Simulation summary

RPBE//r2SCAN+rVV10 predicts that the etch step (*CH2)(*O)2SiF + HF(g) + H2O(g) → (*O)2SiF2 + *CH3 + H2O(g) (HF breaking the Si-C back bond, with H2O as the proton's relay; CH2 in place of one of the site's O neighbours) on silanol-terminated alpha-cristobalite SiO2 (101) surface, 4.9 OH nm⁻², all single silanols (in-plane supercell area: 1.63 nm2) (remark: not checked against measurements) has a co-adsorption energy of both molecules before reaction (negative if bound) of -0.76 eV, a ΔE (separated reactants → separated products) of 0.19 eV, a ΔE (separated reactants → separated products, best site) of 0.18 eV, an energy change from the separated reactants to the products as adsorbed, desorption not included of 0.02 eV and an E_des(product) of 0.17 eV.
rev-vdW-DF2//r2SCAN+rVV10 predicts that the etch step (*Si)Si(OH)3 + H2O(g) + H2O(g) → *SiH + H2O(g) + Si(OH)4(g) (H2O breaking the last Si-Si back bond, with a second H2O as the proton's relay; once the site has reacted with 2 H2O) on Si(111), with one H on each top Si atom (1.15 nm² cell) (remark: not checked against measurements) has a co-adsorption energy of the two reactant molecules (negative if bound) of -1.00 eV.
ωB97M-V//r2SCAN+rVV10 with a CCSD(T) cluster correction gives the etch step (*Ge)Ge(OH)3 + H2O(g) + H2O(g) → *GeH + Ge(OH)4(g) + H2O(g) (H2O breaking the last Ge-Ge back bond, with a second H2O as the proton's relay; once the site has reacted with 2 H2O) on Si0.5Ge0.5(100) 2×1 with a single H bonded to each dimer atom (in-plane supercell area: 1.22 nm2) (remark: not checked against measurements; one random arrangement of the alloy) a co-adsorption energy of both molecules before reaction (negative if bound) of -0.92 eV, a ΔE (separated reactants → separated products) of 0.22 eV, an energy change from the separated reactants to the products as adsorbed, desorption not included of -0.68 eV and a total desorption energy of both gaseous products of 0.90 eV.
RPBE//r2SCAN+rVV10 gives the etch step (*N)2(*NH)SiF + HF(g) + H2O(g) → (*N)2SiF2···*NH2 + H2O(g) (HF adding across the Si-N back bond (to *NH), with H2O as the proton's relay) on β-Si3N4(0001) with 6.0 F and 6.0 NH per nm² (1.50 nm² cell) (remark: not checked against measurements) a co-adsorption energy of the two reactant molecules (negative if bound) of -0.34 eV, a ΔE_rxn with reactants and products at infinite separation of 0.77 eV, an energy of reaction from infinitely separated reactants to surface-bound products prior to desorption of 0.96 eV and an E_des of the gaseous product of -0.19 eV.